* TaNbC2 (I41/amd), (101) surface, 4.0 Å film: DFT (r2SCAN) average DOS within approximately ±0.2 eV of the Fermi level 0.325 states/eV per atom
* orthorhombic FeMnNi<sub>3</sub>Pt<sub>3</sub> (No. 47): DFT (PBEsol) magnetic moment per atom 1.18 μB per atom
* (001)-oriented monoclinic BaSe<sub>2</sub>Te surface (No. 15), film 7.2 angstroms in thickness: rVV10 (remark: doubtful: it includes the strain energy of another functional's geometry) surface energy 0.38 J/m^2
* (11-20)-oriented trigonal ordered Hf<sub>0.5</sub>Zr<sub>0.5</sub>As<sub>0.5</sub>P<sub>0.5</sub> surface (No. 164), film 7.4 angstroms in thickness: hybrid DFT (HSE06) calculated electronic band gap 0.00 eV
* monoclinic BiSbSnTe<sub>4</sub> (No. 10), nanosheet, 1 layer thick: r2SCAN+rVV10 CBM depth below vacuum 4.21 eV
* La2PtAl6Si4 (R-3m), (10-11) surface, 7.2 Å film: DFT (r2SCAN) surface energy 1.21 J/m^2
* monoclinic Ba<sub>2</sub>InPPb (No. 11): WC calculated electronic band gap 0.00 eV
* beta-lead dioxide (No. 136), rhodium at the lead position (Rh<sub>Pb</sub>), 1 out of 8: rSCAN (remark: doubtful: it includes the strain energy of another functional's geometry) substitutional energy 0.97 eV
* (010)-oriented monoclinic Ba<sub>4</sub>Ca<sub>3</sub>Sr<sub>2</sub> surface (No. 12), film 9.3 angstroms in thickness: DFT (PBEsol) surface energy 0.41 J/m^2
* monoclinic BeI<sub>4</sub>Zn (No. 5): HSE06+D3 calculated largest gap near E<sub>F</sub> 4.165 eV, calculated energy of the lowest unoccupied state relative to the highest occupied state 4.165 eV
* tetragonal BiOSc<sub>2</sub> (No. 129): HSEsol calculated electronic band gap 0.00 eV
* monoclinic H<sub>3</sub>NbSe<sub>6</sub>Ta<sub>2</sub> (No. 8): mBEEF calculated electronic band gap 1.86 eV